Computed values

Q: What does LDA give for SrPbSnTiO6 (I-4)?
A: The formation energy is -2.66 eV per atom.

Q: What does PBE give for orthorhombic NaLiAl$_2$O$_4$ (C222$_1$) (remark: doubtful: it includes the strain energy of another functional's geometry)?
A: The formation energy is -2.61 eV per atom.

Task: estimate the r²SCAN result for rhombohedral InAl$_3$Sb$_4$ (R3m).
Answer: formation energy -0.25 eV per atom

Task: estimate the AM05 result for Ta3Mo5 (Pmmm).
Answer: formation energy -0.12 eV per atom

Task: estimate the PBEsol result for rhombohedral LiMoSO (R3m).
Answer: formation energy -1.36 eV per atom

Q: What does MACE-MPA-0 (machine-learned potential) give for InGaY2N4 (Pm)?
A: The formation energy is -0.82 eV per atom.

Q: What does PW91 give for tetragonal CaCdO$_2$ (P4/mmm)?
A: The formation energy is -1.76 eV per atom.

Q: What does PBEsol give for Ta3Nb3Ge2 (R32)?
A: The formation energy is -0.27 eV per atom.

Q: What does PET-OMat-S (machine-learned potential) give for ordered CdS0.25Se0.25Te0.5 (Pm)?
A: The formation energy is -0.52 eV per atom.

Q: What does PBEsol give for orthorhombic BaTiS$_3$ (Amm2)?
A: The formation energy is -1.69 eV per atom.

Task: estimate the TPSS result for TaNb3O8 (Pmmm) (remark: doubtful: it includes the strain energy of another functional's geometry).
Answer: formation energy -2.56 eV per atom

Task: estimate the PW91 result for trigonal Lu$_2$ScMg$_9$ (P$\bar{3}$m1) (remark: doubtful: it includes the strain energy of another functional's geometry).
Answer: formation energy -0.02 eV per atom

Q: What does PET-OMat-S+D3(BJ) (machine-learned potential) give for orthorhombic Pd$_3$Nb$_2$Se$_8$ (Pbam)?
A: The formation energy is -0.59 eV per atom.

Task: estimate the PBE result for Ti3Ni3SiGe2 (P-62m).
Answer: formation energy -0.71 eV per atom

Task: estimate the LDA result for rhombohedral CuZnO$_2$ (R3m) (remark: doubtful: it includes the strain energy of another functional's geometry).
Answer: formation energy -1.12 eV per atom

Q: What does PBEsol give for cubic KNaWCl$_6$ (F$\bar{4}$3m)?
A: The formation energy is -1.27 eV per atom.

Q: What does LDA give for tetragonal Sc$_2$BN$_3$ (P4/mmm) (remark: doubtful: it includes the strain energy of another functional's geometry)?
A: The formation energy is -1.03 eV per atom.

Q: What does r²SCAN give for HfTa2Nb2C5 (R-3m) (remark: doubtful: it includes the strain energy of another functional's geometry)?
A: The formation energy is -0.82 eV per atom.

Task: estimate the r²SCAN result for trigonal MoSi$_3$C$_4$ (P3m1).
Answer: formation energy -0.04 eV per atom

Q: What does PBE+D3+SOC give for BaHg2As2 (I4/mmm) (remark: doubtful: it includes the strain energy of another functional's geometry)?
A: The formation energy is -0.39 eV per atom.

Task: estimate the r²SCAN result for cubic ZrS$_2$ (Fm$\bar{3}$m).
Answer: formation energy -1.51 eV per atom
Experimentally, ZrS2 (α, P-3m1) has a formation enthalpy of -577.39 kJ/mol (298 K).

Q: What does rSCAN give for TaVW2 (Pmmm) (remark: doubtful: it includes the strain energy of another functional's geometry)?
A: The formation energy is -0.06 eV per atom.

Q: What does LDA give for Bi2TiAlO6 (I4/m)?
A: The formation energy is -2.44 eV per atom.

Task: estimate the SevenNet-0 (machine-learned potential) result for K5NaTe3 (P-62m).
Answer: formation energy -0.94 eV per atom